Calculated properties

DFT-HSE06 run on ordered CuCNSe0.75S0.25 in R3m finished: average electron effective mass = 0.47 mₑ
DFT-r2SCAN run on CoCu3Ni in I4mm, (110) facet, 7.0 Å film finished: vacuum work function = 4.56 eV